crystal; symmetry; case; experiment; functional; remark; result
YCuBC(100) surface; P4/nmm; film 3.5 angstroms in thickness; -; r²SCAN+rVV10; doubtful; density of states within about 0.2 eV of the Fermi level 0.383 states/eV per atom
AgGa2AsSe2(100) surface; I-4m2; film 10.0 angstroms in thickness; -; r²SCAN+D4; -; surface energy 0.62 J/m2
Si2Te3; P-31m; sheet, 2 layers; bulk Si2Te3 (hexagonal, P-31c): band gap = 1.89 eV; HSE06; -; calculated band gap 0.00 eV
WPd12In3; P4/mmm; V_Pd^× center (site 5 of 5), relative to the pure elements, supercell of 32 atoms; -; MS-B86bl; doubtful: it includes the strain energy of another functional's geometry; formation energy 1.25 eV